Calculated properties

[HSE06 hybrid DFT] w-aluminum nitride, vanadium incorporated on the Al sublattice, charge 0, spin 1, about C3v symmetry, nucleus: Al with 4 N at 1.88 to 1.90 Å, 3.05 Å from the atom with the most spin, mean of 3 alike (remark: the isotropic part lacks core polarization): principal ²⁷Al hyperfine value (smallest in size) = 7.33 MHz, principal ²⁷Al hyperfine value (middle in size) = 7.78 MHz, principal ²⁷Al hyperfine value (largest in size) = 10.0 MHz
[HSE06 hybrid DFT] θ-alumina (C2/m, no. 12), F–H complex (F(O)–H(i)), charge -1, spin 1/2, on the O site with 3 Al at a mean 1.83 Å, about C1 symmetry, nucleus: Al with 6 O at 1.79 to 2.03 Å, 3.24 Å from the atom with the most spin (remark: this charge is never the stable one; the isotropic part lacks core polarization): principal ²⁷Al hyperfine value (smallest in size) = 68.7 MHz, principal ²⁷Al hyperfine value (middle in size) = 68.8 MHz, principal ²⁷Al hyperfine value (largest in size) = 76.7 MHz